First-principles data

compound, functional, remark, result
free-standing 2H-MoS2 monolayer with Lu at the Mo site, HSE06 hybrid DFT, not checked against measurements, "zero-charge defect formation energy, elemental metal reservoirs hcp Lu and bcc Mo 1.24 eV"
Ti substituting for W in an isolated 2H-WSe2 monolayer biaxially stretched by 2%, HSE06 hybrid DFT, not checked against measurements, "zero-charge defect formation energy, elemental metal reservoirs hcp Ti and bcc W -0.92 eV"
Ta substituting for W in an isolated 2H-WS2 monolayer biaxially stretched by 4%, HSE06 hybrid DFT, "a lower bound, as the guest's own compounds aren't counted; not checked against measurements", "energy of formation when neutral, tungsten-rich, taking tantalum from its bcc crystal -1.16 eV; energy of formation when neutral, sulfur-rich, taking tantalum from its bcc crystal -3.75 eV"